Computed values

crystal; symmetry; case; functional; site-averaged isomer shift δIS (CaSnO3 or SnO2 reference) [mm/s]
Y2Cu3Sn6; I4mm; 119Sn Mössbauer spectroscopy; r²SCAN; 2.02
BaPtAgSn2; P4/nmm; 119Sn Mössbauer spectroscopy; r²SCAN; 1.90